Calculated properties

exchange reaction WH3Cl2(g) + SiH4(g) → WH4Cl(g) + SiH3Cl(g) by transition-state theory with Eckart tunneling on CCSD(T)//ωB97X-D3(BJ) (remark: not checked against measurements; strong spin-orbit coupling is left out; its basis overbinds saddles with such heavy atoms, so the barrier is probably too low) → log10(k∞/cm³ molecule⁻¹ s⁻¹) at 100 °C -23.4, log10(k∞/cm³ molecule⁻¹ s⁻¹) at 200 °C -21.3, log10(k∞/cm³ molecule⁻¹ s⁻¹) at 300 °C -19.8, log10(k∞/cm³ molecule⁻¹ s⁻¹) at 400 °C -18.8
acetic acid adsorbed on α-quartz SiO2(10-10) with 7.6 vicinal silanols per nm², coverage 0.76 per nm², intact by ωB97M-V//r2SCAN+rVV10 (remark: the same calculation in r2SCAN+rVV10 missed its lab check) → binding energy to the surface (negative if bound) -0.75 eV
a regular Si-Si bond with added F near the interface of SiO2 on Si0.75Ge0.25(001) strained to Si, 1.6 Å into the Si0.75Ge0.25 from interface 1 by HISS (remark: one site in one model; not checked against measurements) → dissociation energy for release of a free F atom, defect charge q = +1 in both initial and final states 5.51 eV, energy gain upon attaching an isolated fluorine atom with the electron chemical potential at the VBM of Si0.75Ge0.25 4.49 eV, energy gain on capture of a neutral F atom from vacuum (Fermi level at the centre of the Si0.75Ge0.25 gap, positive if exothermic) 3.90 eV
Zr(CH3CH(CH2)CH3)F3* -> ZrF3* + CH3CH(CH2)CH3* on D023-ZrAl3(110), Al terminated by r2SCAN+rVV10//rev-vdW-DF2 (remark: this method puts whole depositions too far uphill) → reaction energy E_rxn, non-interacting separate adsorbates 0.66 eV
monoclinic HfO2 [P2_1/c], Zr–Cu defect pair (Zr_Hf–Cu_i), charge 0, spin 1/2, about C1 symmetry, nucleus: O with 3 Hf at 2.10 to 2.29 Å, 1 Cu at 2.19 Å and 1 Zr at 2.24 Å, 2.24 Å from the atom with the most spin by r2SCAN on HSE06 geometries (remark: this charge is never the stable one) → eQV_zz/h at the ¹⁷O nucleus 1.30 MHz, local spin population from Voronoi analysis 0.073 electrons
AlAs [F-43m], Si on Al's site at the As core of the 30° Shockley partial, Burgers vector 1/6⟨112⟩, line along ⟨110⟩, glide plane (111), core structure: glide set, with its core atoms paired along the line, one defect per 16.1 Å of line by HSE06 on r2SCAN geometries (remark: the same calculation in r2SCAN missed its lab check in Si; includes the potential of a charged line, which depends on the cell) → defect–dislocation interaction energy, attraction counted as positive, Fermi energy 0.68 eV above the valence band edge 0.07 eV, defect–dislocation interaction energy, attraction counted as positive, Fermi energy 1.34 eV above the valence band edge 0.66 eV
HfZrO4 [Pc], F–F defect pair (FO–FO), polar orthorhombic phase, Hf and Zr in alternate (001) planes, charge +1, spin 1/2, on the O site with 1 Hf and 2 Zr at a mean 2.11 Å and the O site with 2 Hf and 1 Zr at a mean 2.11 Å, about C1 symmetry, nucleus: Zr with 7 O at 2.06 to 2.26 Å, 3.42 Å from the atom with the most spin by PBEsol on HSE06 geometries (remark: hardly checked against measurements for such a metal; this charge is never the stable one; the orbital term is left out, and may be large; the isotropic part lacks core polarization) → ⁹¹Zr dipolar hyperfine term T (A∥ = a_iso + 2T) 1.71 MHz
SiGe (F-43m) with Zn on 6.25% of the Si sites (1.5×10²¹ cm⁻³), ordered alloy, periodic array of neutral dopants, at the undoped r2SCAN lattice, no spin-orbit coupling by LAK on r2SCAN geometries (remark: the same calculation in HSE06 missed its lab check; the band is ill-defined at some k-points; the mass is rough, as the band is strongly mixed) → hole conductivity effective mass 0.420 m_0, unscreened plasma energy ħω_p 3.10 eV
the reaction SiH3CH3* → CH3* + SiH3* on Ni/Si-terminated NiSi(111) precovered with 1.9 dmap per nm², 1.54 nm² cell, dmap: 1-dimethylamino-2-propoxide by rev-vdW-DF2 (remark: the layer has a lower arrangement that the search missed; a lower path, on which other bonds change too, may exist) → TS C···Si distance (bond cleavage) 2.17 Å, TS imaginary mode frequency with a frozen slab (absolute value) 580 1/cm, net adsorbate charge at the transition state from Bader analysis -0.34 e, zero-point energy correction to the forward activation energy -0.07 eV
bare GaN(10-10), reaction SiH2Cl2(g) → SiH2Cl* + Cl* (dissociative adsorption; SiH2Cl goes to the Ga atom and Cl to the N atom) at two top atoms that face each other across a trough (bare Ga and bare N), 1.32 nm² cell by r2SCAN+rVV10 → ZPE shift of the forward reaction barrier, from the adsorbed state -0.07 eV, zero-point energy correction to the transition-state energy relative to the separated reactants -0.05 eV, ΔE_ZPE of adsorption, prior to reaction 0.02 eV, ZPE correction to the reaction energy, separated reactants → product -0.01 eV
4H-SiC, P–P defect pair (PC–PSi), on the hexagonal site of C and the quasi-cubic site of Si, net spin 0 μB at charge +2 and 1 μB at charge +1 by HISS (remark: one charge is never the lowest (negative U); the pair isn't bound at some charges; such values missed their lab check) → lattice relaxation energy in charge state +2, starting from the relaxed structure of charge state +1 0.85 eV, electron–phonon coupling strength (Huang–Rhys factor) in charge state +2, from the geometry of charge state +1 14, effective phonon energy at charge +2, +2/+1 configuration coordinate 56 meV, effective phonon energy at charge +1, +2/+1 configuration coordinate 46 meV, emission FWHM at 0 K for hole capture in charge state +1 0.56 eV
InN (P63mc) at a doping level of 2.0×10²¹ cm⁻³ (6.25% substitution of In by C), periodic array of neutral dopants, at the undoped r2SCAN lattice, site symmetry m, no spin-orbit coupling by TASK on r2SCAN geometries (remark: the same calculation in HSE06 missed its lab check; the host is distorted throughout the cell) → computed ΔEg (undoped host, same electron density, jellium background) -0.103 eV, shift of the absorption edge to higher energy in the dopant-free host with the same number of extra electrons in jellium 2.265 eV, conductivity effective mass of the undoped host with an equal electron concentration in jellium 0.525 m_0, bare plasma energy of the jellium-doped host at the same electron density 2.29 eV
c-BN, B-on-N antisite (BN), charge +1, spin 1/2, about Cs symmetry, nucleus: B with 3 B at 1.60 to 1.73 Å, part of the defect and with the most spin by DD-PBE0 on HSE06 geometries (remark: the ground state is unsure; the sign means little, as η is near 1) → ¹¹B quadrupolar coupling constant CQ -5.74 MHz
Sn_In with added H near the a-HfO2/a-In2O3 interface, 3.0 Å into the amorphous In2O3 from interface 1 by r2SCAN meta-GGA (remark: one site in one model; includes a wider rearrangement of the stack; its depth differs with its charge; not checked against measurements) → dissociation energy for release of a free H atom, defect charge q = +3 in both initial and final states 3.74 eV
Ge dangling bond (backed by two Si and one Ge) with added NH2 near the interface of SiO2 on relaxed Si0.5Ge0.5(001), 0.9 Å into the Si0.5Ge0.5 from interface 1 by HSE06 hybrid DFT (remark: one site in one model; the site was built around H, so may be tight; a lower structure may be missing; not checked against measurements) → ΔE_rxn for passivation against N2 and H2 molecules at a mid-gap EF of Si0.5Ge0.5 (negative exothermic) -1.46 eV, ΔE_pass for NH3 → 1/2 H2 passivation (exothermic < 0), EF at midgap of Si0.5Ge0.5 -0.35 eV
amorphous InGaZnO4 surface model (OH coverage = 6.9 nm⁻²), band of the umbrella of CH3 bonded to Al (one mode per cell) at the reacting site before the step O-AlMe(OiPr)* + H2O → O-Al(OH)(OiPr)* + CH4 (earlier: AlMe2(OiPr) monomer binds at O-H and loses Me as CH4), 1.2 nm² cell by DFT (PBEsol) (remark: such values missed their lab check in r2SCAN+rVV10; one small patch, and a learned potential made the glass) → harmonic vibrational wavenumber ν̃ 1155 1/cm